First-principles data

compound & case & functional & remark & result \\
\hline
gas-phase dissociative electron attachment e⁻ + ZrF(NMe2) → ZrF + NMe2⁻ & - & PBE0-D3(BJ)//ωB97X-D3(BJ) & not checked against measurements; a ground state's spin is unsure & reaction threshold energy from thermochemistry at 0 K 3.59 eV \\
individual cobalt atom adsorbed on Si(110) whose outermost atoms are each terminated by one hydrogen atom & any adsorbate–surface reaction included & r2SCAN+rVV10 & this method missed its lab check; it reacts with the surface, and a lower structure may well be missing & energy gain on adsorption of an isolated atom, E(slab) + E(free atom) − E(adatom/slab) 2.95 eV \\